Calculated properties

| crystal | case | method | remark | kinetic energy left in the outward centre-of-mass motion of ZnF2 once free of the surface, estimated for a recoil of 7.585 eV [eV] |
|---|---|---|---|---|
| amorphous InGaZnO4 after 3.4 per nm² O-to-2 F replacements on the bare surface | recoil ejection of ZnF from the surface, kick along the outward normal to the group ZnF as a whole with ligands that it shared with its neighbours, which has 2 Zn-O, 2 Zn-F and 1 F-Ga bonds to the surface and whose Zn lies 1.20 Å below the highest atom, 1.16 nm² cell at 0 K | r2SCAN molecular dynamics | not checked against measurements; may be off, as the trajectory didn't conserve energy well; a learned potential made the glass | 0.29 |